Within r²SCAN, rubidium sodium hydride (RbNa₂H₃) (Immm, no. 71) is found to have an electron effective mass along a of 0.50 mₑ, an electron effective mass along [010] of 0.85 mₑ and an electron effective mass along the c axis of 1.6 mₑ.

potassium lithium technetium bromide (KLiTcBr₆) (P-31c, no. 163) was studied in r2SCAN+rVV10, where its effective mass of conduction electrons within the a–b plane equals 7.6 mₑ and its electron effective mass along the c axis equals 26 mₑ.

Within r2SCAN+rVV10, Na3AgU2Te6 (C2/m) is found to have an electron effective mass along a of 1.4 mₑ, an electron effective mass along [010] of 2.7 mₑ and a me* (⊥ ab) of 34 mₑ.

Within r2SCAN+rVV10, K₂Cd₂Te₂Se (C2/m, no. 12) is found to have an electron effective mass along [010] of 0.20 mₑ, an effective electron mass at 8° to the a* axis of 0.23 mₑ and an electron mass 8° off the c-axis of 0.43 mₑ.

Within r²SCAN, Ba4Sm4Zn3PtO15 (P63mc) is found to have an effective mass of conduction electrons within the a–b plane of 6.7 mₑ and an electron effective mass along the c axis of 9.3 mₑ.

cobalt manganese titanium oxide (Co₃Mn₃Ti₂O₁₆) (Cm, no. 8) was studied in r2SCAN+U, where its electron effective mass along [010] equals 7.1 mₑ.

Within r2SCAN+U, lead gallium uranium bromide (PbGa₂UBr₈) (P2/m, no. 10) is found to have an electron effective mass along a of 12 mₑ.

Within r2SCAN+rVV10, potassium indium iodide (KIn₂I₃) (I4/mmm, no. 139) is found to have an effective mass of conduction electrons within the a–b plane of 0.27 mₑ and an electron effective mass along the c axis of 1.3 mₑ.

Sb(HF₂)F₄ (C2/m, no. 12) was studied in r2SCAN+rVV10, where its me* (⊥ ab) equals 0.77 mₑ, its electron effective mass along [010] equals 0.95 mₑ and its electron effective mass along a equals 0.96 mₑ.

Within r2SCAN+U, CrPaZrO6 (P-31c) is found to have an effective mass of conduction electrons within the a–b plane of 2.2 mₑ and an electron effective mass along the c axis of 2.1 mₑ.

Within r2SCAN+U, NiVSbO₆ (P-31c, no. 163) is found to have an effective mass of conduction electrons within the a–b plane of 1.4 mₑ and an electron effective mass along the c axis of 17 mₑ.

Within r2SCAN+U, barium chromium uranium oxide (BaCrUO₆) (C2, no. 5) is found to have an electron effective mass along [010] of 2.4 mₑ and an effective electron mass at 4° to the a* axis of 8.2 mₑ.

Within r²SCAN, rubidium bismuth neptunium oxide (Rb₃BiNp₂O₉) (P-3m1, no. 164) is found to have an effective mass of conduction electrons within the a–b plane of 3.5 mₑ and an electron effective mass along the c axis of 5.0 mₑ.

Within r2SCAN+rVV10, strontium indium arsenide (Sr₃In₂As₄) (Pnnm, no. 58) is found to have an electron effective mass along the c axis of 0.091 mₑ, an electron effective mass along a of 0.11 mₑ and an electron effective mass along [010] of 0.13 mₑ.

Rb₂PaI₂Br₄ (I4/mmm, no. 139) was studied in r2SCAN+rVV10, where its effective mass of conduction electrons within the a–b plane equals 34 mₑ.

rhodium sulfide (RhS₂) (Pnma, no. 62) was studied in r²SCAN, where its electron effective mass along the c axis equals 0.82 mₑ, its electron effective mass along a equals 1.1 mₑ and its electron effective mass along [010] equals 1.6 mₑ.